First-principles data

compound; space group; method; refraction index; linear birefringence; lab value
Lu1 O4 Pa1; I41/amd; r²SCAN, of the electrons alone, at long wavelengths; 2.257; 0.045; -
O1 Ra1 Te1 Zn1; Cmcm; r²SCAN, of the electrons alone; 2.418; 0.236; -
H6 Mg2 Na1 Rb1; P4/mmm; r²SCAN, of the electrons alone; 1.836; 0.007; -
GaAl2RhO6; R-3; r²SCAN, of the electrons alone, at long wavelengths; 2.143; 0.008; -
Li1 Na1 O4 Sc2; R-3m; r²SCAN, of the electrons alone, at long wavelengths; 1.921; 0.248; -
CaAs2O6; P-31m; r²SCAN, of the electrons alone; 1.830; 0.171; refractive index 1.629 (at 589 nm, least principal value)